| compound | case | functional | remark | theoretical mean energy of the lowest majority-spin Cd p level in the gap (above the valence band edge) [eV] | theoretical bottom of the lowest majority-spin Cd p level in the gap (above the valence band edge) [eV] | theoretical top of the lowest majority-spin Cd p level in the gap (above the valence band edge) [eV] | filling of the lowest majority-spin Cd p level in the gap [%] | share on Cd of the lowest majority-spin Cd p level in the gap [%] |
|---|---|---|---|---|---|---|---|---|
| Cd-doped 3C-SiC (F-43m) with 3.12% of the C sites substituted (1.5×10²¹ cm⁻³) | neutral dopants on a regular lattice, r2SCAN cell of the dopant-free crystal, SOC off | HSE06 on r2SCAN geometries | not checked against measurements | 1.60 | 1.60 | 1.60 | 100 | 30 |